Simulation summary

The (10-11) surface of TiTa4N5 in P63/mmc was studied in r2SCAN, where its surface energy γ equals 2.88 J m-2.
an orthorhombic BaIn2O4(1 0 0) slab in Pnma was studied in r2SCAN, where its surface energy γ equals 0.92 J m-2.
an orthorhombic RbAgZrTeSe2(0 1 0) slab in Cmcm was studied in r2SCAN+rVV10, where its surface energy γ equals 0.36 J m-2.
a beta-NaFeO2-type CdGeN2(1 1 0) slab was studied in r2SCAN, where its surface energy γ equals 1.53 J m-2.
a rhombohedral ordered GeTe0.75Se0.25(10-14) slab in R3m was studied in r2SCAN+rVV10, where its surface energy γ equals 0.36 J m-2.
Within r2SCAN, a monoclinic Na15AuMo8O32(1 0 0) slab in C2/m is found to have a surface energy γ of 0.62 J m-2.
a tetragonal ZrZn2Al(2 2 1) slab in P4/mmm was studied in PBEsol, where its surface energy γ equals 1.96 J m-2.
Within r2SCAN+rVV10, a cubic PbF2(1 1 1) slab in Fm-3m is found to have a surface energy γ of 0.37 J m-2.